DFT results

With PBEsol, we obtain for Si-site Al in Fe₅Si in P-3m1 (sublattice concentration 1/6) a ΔE_sub of 0.69 eV.
With r²SCAN+SOC, we obtain for Au-site Ag (next to 4 Al and 9 Au) in Au₇Al₅ in C2/m (sublattice concentration 1/21) (remark: doubtful: it includes the strain energy of another functional's geometry) a ΔE_sub of 0.14 eV.
With rVV10, we obtain for Sb-site Pd (site 2 of 2) in trigonal GeSb₄Te₇ (sublattice concentration 1/16) (remark: doubtful) a ΔE_sub of 0.46 eV.
Calculations on Cu-site Pb in Cu₂HgSiS₂Te₂ in C2 (sublattice concentration 1/8) with r²SCAN+rVV10 (remark: doubtful) yield a ΔE_sub of 0.89 eV.
With LDA, we obtain for Sb substituting for Si in chalcopyrite ZnSiP2 in I-42d (1 in 8) (remark: doubtful: it includes the strain energy of another functional's geometry) a ΔE_sub of 2.20 eV.
Calculations on In-site Zn (site 2 of 3) in In₃Ga₅N₈ in Cm (sublattice concentration 1/6) with r2SCAN yield a ΔE_sub of 1.25 eV.
With HSE06, we obtain for Ga-site Bi in wolframite-type GaTaO₄ (sublattice concentration 1/4) a ΔE_sub of 3.23 eV.
With rev-vdW-DF2, we obtain for Ti substituting for Hf in AlB2-type HfB2 in P6/mmm (1 in 8) (remark: doubtful: it includes the strain energy of another functional's geometry) a ΔE_sub of 0.18 eV.
Calculations on vanadium-site Sc in 1T-VS₂ (sublattice concentration 1/9) with r²SCAN+D3(BJ) yield a ΔE_sub of -1.40 eV.
Calculations on Zn-site Co in ilmenite-type ZnSiO₃ (sublattice concentration 1/8) with HSE06 yield a ΔE_sub of -0.14 eV.
With PBEsol, we obtain for vanadium-site Pt in A15 V₃Ir in Pm-3n (sublattice concentration 1/24) a ΔE_sub of 0.22 eV.
Calculations on Al-site Zn in Mg₂AgAlTe₄ in I-42m (sublattice concentration 1/5) with r2SCAN yield a ΔE_sub of 1.26 eV.
Calculations on S-site Bi (site 1 of 2) in SnHgS₂ in P3m1 (sublattice concentration 1/18) with PBEsol (remark: doubtful) yield a ΔE_sub of 1.79 eV.
Calculations on As-site Ge in Cu₅SnAs in P4/mmm (sublattice concentration 1/4) with r²SCAN+SOC (remark: doubtful: it includes the strain energy of another functional's geometry) yield a ΔE_sub of 0.21 eV.
With PET-OMat-S (machine-learned potential), we obtain for N-site Sb (site 4 of 6) in AlB₂N₃ in Pm (sublattice concentration 1/36) a ΔE_sub of 9.38 eV.
Calculations on Se-site Te in La₄PtSeS₂ in P2/m (sublattice concentration 1/4) with optB88-vdW (remark: doubtful: it includes the strain energy of another functional's geometry) yield a ΔE_sub of 1.18 eV.
Calculations on Y-site Sc (14-fold site) in MgY₄Zn₂Al in R-3m (sublattice concentration 1/16) with PBEsol yield a ΔE_sub of 0.14 eV.
With r²SCAN+D3(BJ), we obtain for Zn-site Ga in CdHg₂ZnS₄ in R3m (sublattice concentration 1/4) (remark: doubtful: it includes the strain energy of another functional's geometry) a ΔE_sub of 1.01 eV.
With PBEsol, we obtain for Al-site Pd in V₂AlC MAX phase (sublattice concentration 1/8) a ΔE_sub of 0.22 eV.
Calculations on Cu-site Ti in stannite Cu₂CdGeTe₄ (sublattice concentration 1/8) with HSE06 (remark: doubtful: the run may have ended in a false, metastable or unconverged electronic or spin state) yield a ΔE_sub of 0.03 eV.
Calculations on N-site C (site 1 of 8) in ScInAl₂N₄ in P3m1 (sublattice concentration 1/32) with PBEsol yield a ΔE_sub of 3.62 eV.
With rev-vdW-DF2, we obtain for Ir-site Bi in α-Li₂IrO₃ (sublattice concentration 1/6) (remark: doubtful: it includes the strain energy of another functional's geometry) a ΔE_sub of 0.38 eV.
With r2SCAN, we obtain for Au substituting for Nb in A15 Nb3Ge in Pm-3n (1 in 24) a ΔE_sub of 0.02 eV.
Calculations on Rh-site Ni (site 2 of 2) in VRh₆Al in P4/mmm (sublattice concentration 1/24) with PBEsol yield a ΔE_sub of 0.16 eV.
Calculations on Ta-site Ir in Ta₂O₅ in Cmmm (sublattice concentration 1/8) with r2SCAN yield a ΔE_sub of 9.10 eV.
Calculations on Sn-site Sb (next to 2 Bi, 6 Sc and 4 Sn) in Sc₂Sn₃Bi in I4₁/amd (sublattice concentration 1/12) with HSE06 yield a ΔE_sub of -0.22 eV.
With vdW-DF3-opt1, we obtain for Cd substituting for Ag in PtAgBi6 in R-3 (1 in 4) (remark: doubtful: it includes the strain energy of another functional's geometry) a ΔE_sub of 0.00 eV.
Calculations on Si-site Al in HfGe₂Si₃N₈ in R-3m (sublattice concentration 1/6) with r2SCAN yield a ΔE_sub of 0.47 eV.
Calculations on Co-site Zn in Co₂ZrSi₂ in I4/mmm (sublattice concentration 1/10) with MACE-MPA-0 (machine-learned potential) yield a ΔE_sub of 1.39 eV.
With r²SCAN+rVV10, we obtain for Ga substituting for Sb (6-fold site) in KV3Sb5 in P6/mmm (1 in 15) (remark: doubtful: it includes the strain energy of another functional's geometry) a ΔE_sub of -0.11 eV.
With PBEsol, we obtain for B-site N in AlB2-type VB₂ in P6/mmm (sublattice concentration 1/16) a ΔE_sub of 3.33 eV.
With HSE06, we obtain for Fe substituting for Ge in ZrGeO4 in I41/a (1 in 8) (remark: doubtful: it includes the strain energy of another functional's geometry) a ΔE_sub of 2.17 eV.